First-principles data

Crystal	Symmetry	Theory	net magnetic moment μ [μB/atom]
Sc$_{4}$Mn	#12	r²SCAN	0.00